When In3GaSb2Bi2 in C2 is calculated with HSE06 (remark: doubtful: it includes the strain energy of another functional's geometry), the enthalpy of mixing ΔH_mix from the I4̄2d end members In₂SbBi and Ga₂SbBi is 5.966 meV atom⁻¹.